Computed values

[DFT (r2SCAN)] Y6Zn5Al in Cmmm, (010) surface, 22.5 Å film: near-Fermi-level density of states (DOS, window half-width ≈ 0.2 eV) = 0.811 states/eV per atom
[DFT-PBEsol] Ir2PtAl3 in P4/mmm: near-Fermi-level density of states (DOS, window half-width ≈ 0.4 eV) = 0.216 states/eV per atom, G_H = 99.64 GPa, E_VRH = 260.9 GPa, elastic tensor component C11 = 415.1 GPa, elastic tensor component C12 = 107.0 GPa, elastic tensor component C13 = 186.8 GPa
[optB86b-vdW] 2H delafossite silver aluminate, silver-site copper (Cu_Ag), 1 in 8 (remark: doubtful: it includes the strain energy of another functional's geometry): substitution energy E_sub = -0.23 eV
[mBEEF] Pd2AgGa in P4/mmm: near-Fermi-level density of states (DOS, window half-width ≈ 0.2 eV) = 0.284 states/eV per atom, average Fermi velocity = 8.747 10⁵ m/s
[TM] stannite-type copper cadmium tin selenide, tin-site nickel (Ni_Sn), 1 in 4 (remark: doubtful: the moment doesn't fit the electron count, so bands are partly filled on this k-mesh): net μ_spin per cell = 1.852 μB, largest local magnetic moment (spin contribution) = 1.077 μB
[DFT-PBEsol] CdZnGeO₄ in Cm, no. 8, neutral oxygen monovacancy (V_O) (site 1 of 8), 28-atom cell, from the pure elements: formation enthalpy = 3.69 eV
[EV93] Be₂In₄SiGeN₈ in Amm2, no. 38: ε_∞ (isotropic average) = 6.164, long-wavelength refractive index n_∞ averaged over polarisation directions = 2.483
[DFT (LDA)] PtAu3, (110) film, about 8 Å thick ({100} on the underlying cubic axes), with Ag for the outermost Au: work function = 4.85 eV
[DFT (r2SCAN)] PdAgF₄ in P2₁/c, no. 14, (001)-oriented surface, 11.2 Å film: conduction band minimum below the vacuum level = 6.68 eV
[hybrid DFT (HSE06)] Y2Pd3CuGa4 in P-4m2, neutral Ga vacancy (site 1 of 3), 30-atom cell: near-Fermi-level density of states (DOS, window half-width ≈ 0.4 eV) = 0.453 states/eV per atom
[HISS] LaYSiO₅ in Pc, no. 7, silicon-site antimony (Sb_Si) (site 1 of 2), 1 in 4: computed energy of the lowest unoccupied state relative to the highest occupied state = 2.288 eV, net μ_spin per cell = 1 μB, largest local magnetic moment (spin contribution) = 0.219 μB
[DFT-PBEsol] ZrCo2Al in Pm-3m: near-Fermi-level density of states (DOS, window half-width ≈ 0.4 eV) = 0.732 states/eV per atom, DOS spin polarization near E_F = 9.41 %, G_H = 58.05 GPa, E_VRH = 155.0 GPa, elastic tensor component C11 = 210.9 GPa, elastic tensor component C12 = 129.9 GPa
[DFT-PBEsol] CsAuSe₂S in C2/c, no. 15, (001)-oriented surface, 10.6 Å film: ionization potential (IP) = 4.90 eV
[hybrid DFT (HSE06)] Pd₃AgS₄ in P4₂/m, no. 84, neutral sulfur self-interstitial (Sᵢ), 32-atom cell: computed largest energy gap near the Fermi level = 0.431 eV, computed energy of the lowest unoccupied state relative to the highest occupied state = 0.000 eV
[WC] Hf2V3Fe in R-3m: near-Fermi-level density of states (DOS, window half-width ≈ 0.4 eV) = 1.036 states/eV per atom
[DFT-PBEsol] Ca₂NbN₃ in Cmc2₁, no. 36, neutral hydrogen interstitial defect (Hᵢ), 36-atom cell: net μ_spin per cell = 1 μB, largest local magnetic moment (spin contribution) = 0.127 μB
[MS-PBEl] Ir₂Ni₄In₂C in P4/mmm, no. 123 (remark: doubtful: the average over energy may be far from the value at the Fermi level itself, and can even change the other way): near-Fermi-level density of states (DOS, window half-width ≈ 0.4 eV) = 0.488 states/eV per atom
[DFT (r2SCAN)] FrRbMnF₆ in F4̄3m, no. 216, (110)-oriented surface, 12.5 Å film: surface formation energy = 0.15 J m-2
[r2SCAN+rVV10] MnVSb2O8 in Cmmm: near-Fermi-level density of states (DOS, window half-width ≈ 0.4 eV) = 0.241 states/eV per atom, DOS spin polarization near E_F = 98.99 %, largest local magnetic moment (spin contribution) = 3.840 μB
[DFT-PBEsol] Ge₅Te₆ in C2/m, no. 12: enthalpy of formation = -0.06 eV per atom
[DFT (r2SCAN)] Fe₃Co₂Ni₇ in C2, no. 5: magnetic moment per atom = 1.44 μB/atom
[BLYP] CaSn₂Sb in P4/mmm, no. 123: near-Fermi-level density of states (DOS, window half-width ≈ 0.4 eV) = 0.503 states/eV per atom
[r2SCAN+SOC] ScAgZnAl in F4̄3m, no. 216, (110)-oriented surface, 9.1 Å film: surface formation energy = 1.23 J m-2
[MVS] EuF3 in Pnma: magnetic moment per atom = 1.50 μB/atom
[DFT-PBEsol] La2Y3SbO8I2 in I4mm: V/N = 18.3 Å3/atom
[hybrid DFT (HSE06)] Sc₄Zr in I4/m, no. 87, (110)-oriented surface, 10.1 Å film: near-Fermi-level density of states (DOS, window half-width ≈ 0.2 eV) = 0.953 states/eV per atom
[hybrid DFT (HSE06)] Heusler ZrNi2Ga in Fm-3m, (110) surface, 8.5 Å film: work function = 3.80 eV
[DFT (LDA)] SnPtTe2S2 in P-1: V/N = 23.3 Å3/atom
[DFT (r2SCAN)] Ta₃Sn in P4/mmm, no. 123, neutral tantalum on the tin site (Ta_Sn), 32-atom cell, Ta-rich: formation enthalpy = 0.14 eV
[DFT (r2SCAN)] Ti₂Pt₃Cu₃ in R32, no. 155, (101̄0)-oriented surface, 8.1 Å film: surface formation energy = 1.98 J m-2
[MACE-MPA-0 (machine-learned potential)] Ti₄CoPd in P4/mmm, no. 123 (remark: doubtful: it relaxed to a cell whose proportions differ from the given one's by over 8%): G_H = 46.15 GPa, E_VRH = 126.2 GPa, elastic tensor component C11 = 242.3 GPa, elastic tensor component C12 = 106.8 GPa, elastic tensor component C13 = 140.8 GPa, elastic tensor component C33 = 172.4 GPa
[DFT (r2SCAN)] LaRh₂Zn₅ in Immm, no. 71, zinc-site gallium (Ga_Zn) (9-fold site), 1 in 20: a-axis lattice constant = 3.998 Å, cell parameter along the b axis = 7.484 Å, lattice constant c = 9.316 Å, average distance from the impurity site to the 9 nearest atoms = 2.753 Å, relative variation of the volume per atom = 0.120 %